[r2SCAN] Zr2Au2Ga3 (Cmcm): Drude plasma frequency = 2.88 eV, √⟨v_F²⟩ = 3.88 ×10⁵ m/s, ρ_0 × λ = 26.7 ×10⁻¹⁶ Ω m², minimum unscreened plasma frequency = 2.67 eV, maximum plasma frequency = 3.05 eV, ρ_0λ along the best axis = 22.3 ×10⁻¹⁶ Ω m²
[r2SCAN] cubic Nb₆RhAl (Pm3̄, No. 200): cell volume per atom = 17.2 Å³ per atom
[r2SCAN] Sm5Ga3 (P4/ncc): ε′(633 nm) = -6.7, imaginary part of the dielectric function at 633 nm = 14
[r2SCAN] Nb2VAu2 (I4/mmm): incompressibility = 189 GPa
[r2SCAN] monoclinic bismuth tetratitanate (C2/m, No. 12): electron occupation of the 6s subshell per bismuth atom = 1.8, occupied Bi 6s band centre relative to the VBM = -8.30 eV, electron occupation of the 6p subshell per bismuth atom = 1.3, occupied Bi 6p band centre relative to the VBM = -3.46 eV, electron occupation of the 3d subshell per titanium atom = 1.9, occupied Ti 3d band centre relative to the VBM = -3.45 eV
[r2SCAN] Sc3RuZn2 (Cmmm): cell volume per atom = 17.7 Å³ per atom
[r2SCAN] CrB-type YCo (Cmcm): EFG V_zz (Y) = -1.96 ×10²¹ V/m², EFG asymmetry parameter η at the Y site = 0.34, EFG V_zz (Co) = -3.89 ×10²¹ V/m², EFG asymmetry parameter η at the Co site = 0.28, size of the Co NMR quadrupolar coupling C_Q = 39.6 MHz, highest pure quadrupole resonance frequency of cobalt = 8.41 MHz
[r2SCAN+rVV10] GaSn2Bi (R3m): resistivity–mean free path product along the worst axis = 14.3 ×10⁻¹⁶ Ω m²
[r2SCAN+U] BaMnV2O8 (C2/m): EFG V_zz (Ba) = -16.6 ×10²¹ V/m², EFG asymmetry parameter η at the Ba site = 0.07, size of the Ba NMR quadrupolar coupling C_Q = 94.5 MHz, highest pure quadrupole resonance frequency of barium = 47.3 MHz, EFG V_zz (Mn) = -0.88 ×10²¹ V/m², EFG asymmetry parameter η at the Mn site = 0.53
[r2SCAN] orthorhombic V₆MnRu (Amm2, No. 38), Ru-99 Mossbauer data: δ(Ru) relative to metallic Ru = 0.30 mm/s, signed quadrupole coupling constant (QCC) of Ru = -0.17 mm/s, EFG V_zz (Ru) = -2.23 ×10²¹ V/m², EFG asymmetry parameter η at the Ru site = 0.18
[r2SCAN+rVV10] hexagonal NaMgBr₃ (P6̄c2, No. 188): computed band-gap energy = 4.92 eV
[r2SCAN shifted to the HSE06 gap + SOC] rhombohedral LaGaPo₂ (R3̄m, No. 166): computed offset of the absorption onset above the band gap = 0.87 eV, absorption threshold for vertical transitions at α = 10 μm⁻¹ = 1.72 eV, optical absorption coefficient for vertical transitions at a wavelength of 589 nm = 31 per μm, theoretical maximum power conversion efficiency of a 0.5 μm thick solar cell from direct absorption = 5.4 %